formula & space group & functional & remark & energy of mixing from MnFe5 and VFe5 in the Cmmm structure [meV/atom] & Poisson's ratio (Hill average) & longitudinal speed of sound in a polycrystal [km/s] & transverse speed of sound in a polycrystal [km/s] & elastic Debye temperature [K] \\
\hline
monoclinic MnVFe10 & C2/m & PBEsol & doubtful & -5.351 & 0.293 & 6.469 & 3.497 & 523.4 \\